First-principles data

1. amorphous phase of InGaZnO4 (270 K/ps quench), O atom (bonded to 1 In and 2 Ga; 1.79 Å from the defect) at interstitial H (charge +1; as a hydroxyl; nearest metals Ga at 2.4 Å, Ga at 2.6 Å, In at 2.7 Å, In at 2.8 Å and Ga at 2.9 Å): r2SCAN (remark: not checked against measurements; a learned potential made the glass; without the cell's charged background, about 0.2 eV higher per unit of positive charge; with the core hole its sign may differ) initial-state ΔBE(O 1s) vs. the O mean in the defect-free film 1.17 eV, ΔE_B(O 1s, initial state) with respect to the same site in the defect-free cell 0.35 eV